{"formula": "(110) HfNH surface", "sg": "F-43m, #216", "case": "7.0 Å film", "xc": "PET-OMAD-S+D3(BJ) (machine-learned potential)", "surface energy γ [J m⁻²]": 2.21}
{"formula": "(110) Ir4CoAl5 surface", "sg": "P4/mmm, #123", "case": "4.2 Å film", "xc": "PET-OMat-S (machine-learned potential)", "surface energy γ [J m⁻²]": 2.04}
{"formula": "LaCu2GaSn", "sg": "P4/nmm", "case": "(100) surface, 10.9 Å film", "xc": "rMS-RPBEl", "remark": "doubtful: it includes the strain energy of another functional's geometry", "surface energy γ [J m⁻²]": 1.17}
{"formula": "TaNb2Mo3", "sg": "Amm2", "case": "(010) surface, 4.8 Å film", "xc": "MS-B86bl", "remark": "doubtful: it includes the strain energy of another functional's geometry", "surface energy γ [J m⁻²]": 3.06}
{"formula": "(10-10) Ti2ZnN surface", "sg": "P63/mmc, #194", "case": "7.8 Å film", "xc": "HSE06 hybrid DFT", "remark": "doubtful: it includes the strain energy of another functional's geometry", "surface energy γ [J m⁻²]": 2.43}
{"formula": "KYO2", "sg": "P63/mmc", "case": "(11-20) surface, 5.1 Å film", "xc": "r2SCAN meta-GGA", "surface energy γ [J m⁻²]": 1.28}
{"formula": "(110) BeO surface", "sg": "F-43m, #216", "case": "5.4 Å film", "xc": "r2SCAN meta-GGA", "surface energy γ [J m⁻²]": 1.63}
{"formula": "(11-20) RuO3 surface", "sg": "P6322, #182", "case": "11.8 Å film", "xc": "TM", "remark": "doubtful: it includes the strain energy of another functional's geometry", "surface energy γ [J m⁻²]": 0.88}
{"formula": "VRhNiZn", "sg": "P4mm", "case": "(110) surface, 3.8 Å film", "xc": "HSE06 hybrid DFT", "remark": "doubtful: it includes the strain energy of another functional's geometry", "surface energy γ [J m⁻²]": 2.00}
{"formula": "(010) NbVO5 surface", "sg": "P21/m, #11", "case": "3.7 Å film", "xc": "DFT (PBEsol)", "surface energy γ [J m⁻²]": 0.51}
{"formula": "(111) Ti6Ga2O surface", "sg": "Fm-3m, #225", "case": "9.3 Å film", "xc": "HSE06 hybrid DFT", "remark": "doubtful: it includes the strain energy of another functional's geometry", "surface energy γ [J m⁻²]": 2.52}
{"formula": "(100) CaRh2GaSi surface", "sg": "P4/nmm, #129", "case": "8.2 Å film", "xc": "SOGGA", "remark": "doubtful: it includes the strain energy of another functional's geometry", "surface energy γ [J m⁻²]": 1.58}
{"formula": "(010) Ag2Nb3Se6Te surface", "sg": "Amm2, #38", "case": "15.2 Å film", "xc": "MACE-MPA-0 (machine-learned potential)", "surface energy γ [J m⁻²]": 0.66}
{"formula": "(110) Sc6S5 surface", "sg": "C2/m, #12", "case": "5.2 Å film", "xc": "r2SCAN+D3(BJ)", "surface energy γ [J m⁻²]": 1.43}
{"formula": "(311) Ag surface", "case": "8.6 Å film", "xc": "PET-OMat-S (machine-learned potential)", "surface energy γ [J m⁻²]": 0.82, "experimental value": "Ag (Fm-3m): mean surface energy = 1.13 J/m² (solid-vapor)"}
{"formula": "Nb4GeSe8", "sg": "F-43m", "case": "(001) surface, 15.6 Å film", "xc": "PET-OMat-S (machine-learned potential)", "surface energy γ [J m⁻²]": 0.21}
{"formula": "(11-20) AuCrTe2 surface", "sg": "R-3m, #166", "case": "7.9 Å film", "xc": "r2SCAN meta-GGA", "surface energy γ [J m⁻²]": 0.44}
{"formula": "(110) Fe3Ni8 surface", "sg": "C2/m, #12", "case": "9.5 Å film", "xc": "r2SCAN meta-GGA", "surface energy γ [J m⁻²]": 2.77}
{"formula": "(11-20) KBiSe2 surface", "sg": "R3m, #160", "case": "4.2 Å film", "xc": "MACE-MPA-0 (machine-learned potential)", "surface energy γ [J m⁻²]": 0.25}
{"formula": "(100) La2Sc2Bi2P surface", "sg": "I4/mmm, #139", "case": "7.3 Å film", "xc": "PET-MAD-S 1.6 (machine-learned potential)", "surface energy γ [J m⁻²]": 0.87}
{"formula": "MgPtIn", "sg": "I4mm", "case": "(100) surface, 5.2 Å film", "xc": "r2SCAN+SOC", "surface energy γ [J m⁻²]": 1.27}
{"formula": "(100) IrB2 surface", "sg": "Pmmn, #59", "case": "6.3 Å film", "xc": "r2SCAN meta-GGA", "surface energy γ [J m⁻²]": 1.88}
{"formula": "(100) BZrN2Cl surface", "sg": "I-4m2, #119", "case": "3.9 Å film", "xc": "DFT (PBEsol)", "surface energy γ [J m⁻²]": 0.44}
{"formula": "(0001) Sc4HfAl2 surface", "sg": "R-3m, #166", "case": "7.3 Å film", "xc": "DFT (PBEsol)", "surface energy γ [J m⁻²]": 1.29}